Simulation summary

Compound, Space group, Case, Method, Volume [Å³ per atom]
V₂CSi, R-3m, under biaxial strain of +2.25% in the (0001) plane, DFT-PBEsol, 11.6